Computed values

* CH3CHOH on CH2CHCHCH2-precovered Ru(0001) (2.0 CH2CHCHCH2/nm²), surface cell area 1.02 nm²: rev-vdW-DF2 sum of net atomic Bader charges over the adsorbate -0.27 e, adsorption-induced work function change -0.18 eV, top harmonic vibrational frequency of the adsorbed species 3498 cm⁻¹
* O3 on Rh(111) + 2.5 Me-amd/nm² precoverage, 1.57 nm² cell, Me-amd: N,N'-dimethylacetamidinate: rev-vdW-DF2 (remark: includes a transfer of charge that depends on the cell, and is probably overstated; an adsorbed state may be short-lived; only a state on top of the layer, and a chemisorbed one may have been missed; it may split as it lands) sum of net atomic Bader charges over the adsorbate -0.66 e, adsorption-induced work function change 1.20 eV, top harmonic vibrational frequency of the adsorbed species 990 cm⁻¹
* CH3CHOH adsorbed on Ir(111) precovered with 7.8 Cl per nm², 1.03 nm² cell: rev-vdW-DF2 (remark: the search may have missed a lower arrangement of the layer) sum of net atomic Bader charges over the adsorbate 0.02 e, adsorption-induced work function change -0.30 eV, top harmonic vibrational frequency of the adsorbed species 3063 cm⁻¹
* SiH3SiH2 adsorbed on Ni/Si-terminated NiSi(111) precovered with 1.9 (EtCp) per nm², 1.54 nm² cell: rev-vdW-DF2 sum of net atomic Bader charges over the adsorbate -0.11 e, adsorption-induced work function change 0.19 eV, top harmonic vibrational frequency of the adsorbed species 2150 cm⁻¹
* Ta(CH3)3Cl2 adsorbed on Si-terminated TaSi2(10-12) precovered with 11.8 Si per nm², 1.53 nm² cell: rev-vdW-DF2 sum of net atomic Bader charges over the adsorbate -0.18 e, adsorption-induced work function change 0.03 eV, top harmonic vibrational frequency of the adsorbed species 3026 cm⁻¹
* MoO2Br2_ad on the Si termination of tetragonal MoSi2(112) already bearing Cl adatoms at an areal density of 8.1 nm⁻², surface cell area 1.24 nm²: rev-vdW-DF2 (remark: the surface itself rearranges; an adsorbed state may be short-lived; the layer has a lower arrangement that the search missed; may include a further rebuilding of the surface) sum of net atomic Bader charges over the adsorbate -0.63 e, adsorption-induced work function change 0.05 eV, top harmonic vibrational frequency of the adsorbed species 997 cm⁻¹
* RhF6 on the Al/Rh-terminated RhAl(110) surface at an initial Rh adatom coverage of 15.8 nm⁻², surface cell area 1.01 nm²: rev-vdW-DF2 (remark: the surface itself rearranges; the program warned about an electronic state) sum of net atomic Bader charges over the adsorbate -1.34 e, adsorption-induced work function change 2.22 eV, top harmonic vibrational frequency of the adsorbed species 631 cm⁻¹
* MgCp2 adsorbed on bare wurtzite ZnO(10-10), molecular adsorption, coverage 0.75 nm⁻²: r2SCAN+rVV10 (remark: partly dissociated, with a bond stretched by over 18%) adsorbate charge state from Bader charge analysis (net charge, electron gain negative) 0.49 e, vacuum level shift ΔE_vac due to adsorption -0.67 eV